Computed values

c-BN, Mn_B, charge -1, spin 5/2, about Td symmetry, nucleus: B with 4 N at 1.50 to 1.59 Å, 2.6 Å from the atom with the most spin, mean of 12 alike
functional: r²SCAN on HSE06 geometries
remark: in a test radical the isotropic part was over 25% off the all-electron value
isotropic ¹¹B hyperfine coupling constant: 2.38 MHz
axial part b of the boron-11 hyperfine tensor (where A∥ = a + 2b): 1.23 MHz